Computed values

vdW-DF3-opt1 predicts that Pt on the Ir site (PtIr) (site 1 of 3) in Ir4MgSr2Sb3 (space group C222) (1 in every 12 substituted) has a density of states within about 0.4 eV of the Fermi level of 0.563 states/eV per atom.
DFT-r2SCAN predicts that a (100)-oriented surface of AgPt8 (space group I4/mmm) (20.2 Å thick film) has a mean distance to the nearest neighbour of 2.704 Å, a distance between the film's outermost nuclei of 18.72 Å and a shortest distance between two atoms of 2.664 Å.
MACE-MPA-0 (machine-learned potential) predicts that SrAg2GaS4 (space group I-42m) (remark: without LO-TO splitting) has a highest zone-center phonon frequency of 309 cm⁻¹.
PET-OMat-S (machine-learned potential) gives Sc4SbS4 (space group C2/m) a bulk modulus of 65 GPa.
vdW-DF3-opt1 gives TaWAs3 (space group C2/m) a density of states within about 0.2 eV of the Fermi level of 0.409 states/eV per atom.
DFT-PBEsol predicts that a (110)-oriented surface of LaMg8 (space group I4/mmm) (6.8 Å thick film) has a density of states within about 0.2 eV of the Fermi level of 0.590 states/eV per atom.
r2SCAN-L gives V substituting for Ti in Ba3HfTi2O9 (space group P-3m1) (1 in 4) (remark: doubtful: it includes the strain energy of another functional's geometry) a substitution energy of 2.3 eV.
DFT-r2SCAN predicts that Ni on the Co site (NiCo) in Co2Pt2SiGe (space group P4mm) (with 25% nickel) has a density of states within about 0.4 eV of the Fermi level of 0.651 states/eV per atom and a spin polarisation near the Fermi level of -5.24 %.
DFT-PBEsol predicts that a neutral Se-site vacancy (VSe) in NiMnSe2O8 (space group P-3m1) (36-atom host supercell, chemical potentials taken from the elemental phases) (remark: not the ground state; doubtful) has a formation energy of 5.8 eV.
DD-r2SCANH predicts that a neutral Se-on-S antisite in Rb2PdSSe (space group Cmc21) (30-atom cell) has a calculated widest gap near the Fermi level of 2.531 eV and a calculated gap between filled and empty levels of 2.531 eV.
DFT (LDA) predicts that a neutral Al antisite on the Y site (AlY) (12-fold site) in Al9Co2Y3 (space group C2/m) (cell size N_atoms = 28) has a density of states within about 0.4 eV of the Fermi level of 0.437 states/eV per atom.
PET-OMat-S (machine-learned potential) gives Ag on the Mo site (AgMo) (11-fold site) in Al4Mo (space group Cm) (1 in every 6 substituted) a substitution energy of 1.4 eV.
r2SCAN+rVV10 predicts that the (001) surface of NiPS (space group P21/c) (10.9 Å film) has a surface energy of 0.7 J/m².
DFT-HSE06 gives Tl substituting for Rb in RbCu2VS4 (space group Ama2) (1 in 4) a lattice constant a of 7.506 Å, a lattice constant b of 18.53 Å, a lattice constant c of 5.442 Å, a mean distance from the doped site to its 19 nearest neighbours of 3.929 Å and a change in volume per atom of -0.618 %.
DFT-PBEsol predicts that the (11-20) surface of CaAl2Si2-type BaMg2As2 (space group P-3m1) (13.4 Å film) has an electron affinity of 2.8 eV.
DFT-PBEsol predicts that Co7Ti2 (space group Fmmm) has a formation energy of -0.2 eV per atom.
DFT-PBEsol predicts that Pb on the Al site (PbAl) in AlIn2PSb2 (space group I-4m2) (1 in every 5 substituted) (remark: doubtful: the k-points may have missed a band edge, or a crossing of bands) has a calculated widest gap near the Fermi level of 0.206 eV.
DFT-HSE06 predicts that Mg2CdHgSe4 (space group I-42m) has a formation energy of -1.0 eV per atom.
r2SCAN+SOC predicts that Sn on the Pb site (SnPb) (6-fold site) in shandite-type Pb2Pd3Se2 (1 in every 8 substituted) has a density of states within about 0.4 eV of the Fermi level of 0.373 states/eV per atom.
BEEF-vdW gives the (100) surface of Fe2IrRh6 (space group C2/m) (12.4 Å film) (remark: doubtful: it includes the strain energy of another functional's geometry) a surface energy of 2.2 J/m².
DFT (LDA) gives a (110)-oriented surface of BiGaPt2Zr2 (space group I-42d) (6.7 Å thick film) a work function of 4.3 eV.
WC predicts that Cd substituting for Zn (site 1 of 2) in Zn (space group R-3m) (16.7% Cd) has a density of states within about 0.4 eV of the Fermi level of 0.272 states/eV per atom.
r2SCAN+SOC predicts that a (010)-oriented surface of NbTa2Sc3C6 (space group C2/m) (14.3 Å thick film) (remark: doubtful: it includes the strain energy of another functional's geometry) has a surface energy of 3.3 J/m².
DFT-PBEsol gives Cd on the Ga site (CdGa) in GaNb5Sb2 (space group C2/c) (1 in every 4 substituted) a lattice constant a of 11.74 Å, a lattice constant b of 10.53 Å, a lattice constant c of 5.204 Å, a mean distance from the doped site to its 10 nearest neighbours of 2.805 Å and a change in volume per atom of 0.976 %.